Simulation summary

We ran r²SCAN on an O atom (bonded to 2 In and 1 Zn; 3.71 Å from the defect) at an O vacancy (charge +2; the missing O was bonded to 2 In and 1 Zn; nearest metals Zn at 2.3 Å, In at 2.3 Å, In at 2.8 Å, In at 3.1 Å and In at 3.2 Å) in a-InGaZnO (In:Ga:Zn = 2:1:3) (remark: such values missed their lab check; a learned potential made the glass) and found that its ¹⁷O quadrupole coupling constant (C_Q) is 3.93 MHz and its electric-field-gradient (EFG) asymmetry η is 0.62.
When an O atom (neighbours In at 2.00 Å (which has 4 O), In at 2.08 Å (6 O), In at 2.14 Å (4 O); 3.24 Å from the defect) at an O vacancy holding one H (charge -1; as H on metal; the missing O was bonded to 3 In and 1 Zn; nearest metals Zn at 1.7 Å, In at 1.9 Å, In at 2.0 Å, In at 2.4 Å and Ga at 3.7 Å) in a-InGaZnO (In:Ga:Zn = 2:1:1) is calculated with HSE06 on r²SCAN geometries (remark: such values missed their lab check; a learned potential made the glass; it may ionize in a larger cell; metals trap two of the electrons, and in HSE06 such forms are almost never as stable as charge +1; the sign means little, as η is near 1), the ¹⁷O quadrupole coupling constant (C_Q) is -5.79 MHz and the electric-field-gradient (EFG) asymmetry η is 0.92.
When an O atom (bonded to 3 In and 1 Zn; to 3 In without the defect; 3.00 Å from the defect) at an O vacancy (charge +2; the missing O was bonded to 3 In and 1 Zn; nearest metals In at 2.5 Å, In at 2.6 Å, Zn at 2.7 Å, In at 2.9 Å and In at 3.4 Å) in a-InGaZnO (In:Ga:Zn = 3:1:1) is calculated with HSE06 on r²SCAN geometries (remark: such values missed their lab check; a learned potential made the glass), the ¹⁷O quadrupole coupling constant (C_Q) is -5.10 MHz.
We ran r²SCAN on an O atom (bonded to 2 In and 1 Ga; 2.41 Å from the defect) at an O vacancy (charge +2; the missing O was bonded to 3 In; nearest metals In at 2.5 Å, In at 2.6 Å, In at 2.9 Å, Ga at 3.1 Å and In at 3.2 Å) in amorphous indium-gallium oxide (3:1 In:Ga) (remark: such values missed their lab check; a learned potential made the glass; includes a lasting rearrangement of the glass) and found that its ¹⁷O quadrupole coupling constant (C_Q) is 5.01 MHz and its electric-field-gradient (EFG) asymmetry η is 0.37.
When an O atom (bonded to 2 In and 2 Ga; 3.79 Å from the defect) at an O vacancy with one H 3.0 Å away (charge -1; as H on metal; the missing O was bonded to 3 Ga; the metals nearest to the vacant site are Ga at 1.4 Å, Ga at 1.7 Å, Ga at 2.2 Å, Ga at 3.5 Å and Ga at 3.5 Å) in amorphous In-Ga oxide (In:Ga = 1:5) is calculated with r²SCAN (remark: such values missed their lab check; a learned potential made the glass; metals trap two of the electrons, and in HSE06 such forms are almost never as stable as charge +1; includes a lasting rearrangement of the glass), the ¹⁷O quadrupole coupling constant (C_Q) is 2.95 MHz and the electric-field-gradient (EFG) asymmetry η is 0.55.
We ran HSE06 on r²SCAN geometries on an O atom (bonded to 4 Zn; 2.81 Å from the defect) at interstitial H (charge -1; as a hydroxyl; nearest metals Zn at 2.3 Å, Zn at 2.3 Å, Zn at 2.5 Å, Zn at 2.5 Å and In at 2.6 Å) in amorphous indium-zinc oxide (1:5 In:Zn) (remark: such values missed their lab check; a learned potential made the glass; it may ionize in a larger cell; metals trap two of the electrons, and in HSE06 such forms are almost never as stable as charge +1) and found that its ¹⁷O quadrupole coupling constant (C_Q) is -0.82 MHz.
We ran LAK on r²SCAN geometries on an O atom (bonded to 2 In and 2 Zn; 3.42 Å from the defect) at an O vacancy (charge +2; the missing O was bonded to 1 In and 3 Zn; nearest metals Zn at 2.1 Å, Zn at 2.1 Å, In at 2.5 Å, Zn at 2.8 Å and In at 3.3 Å) in amorphous indium-zinc oxide (1:3 In:Zn) (remark: such values missed their lab check; a learned potential made the glass) and found that its ¹⁷O quadrupole coupling constant (C_Q) is 2.55 MHz.
When an O atom (bonded to 2 In and 1 Ga; 3.91 Å from the defect) at interstitial H (charge -1; as a hydroxyl; nearest metals Ga at 2.3 Å, Zn at 2.4 Å, In at 3.0 Å, Ga at 3.1 Å and In at 3.1 Å) in a-InGaZnO (In:Ga:Zn = 1:1:2) is calculated with LAK on r²SCAN geometries (remark: such values missed their lab check; a learned potential made the glass; it may ionize in a larger cell; metals trap two of the electrons, and in HSE06 such forms are almost never as stable as charge +1), the ¹⁷O quadrupole coupling constant (C_Q) is 5.26 MHz.